Calculated properties

We ran LAK on O5Ta2 in No. 8 and found that its theoretical band gap is 3.73 eV. Experiment gives O5Ta2 (phase not stated) a band gap of 4.2 eV (300 K).
When O6Pb2ScTa in No. 123 is calculated with PBE, the volume is 13.7 Å³/atom.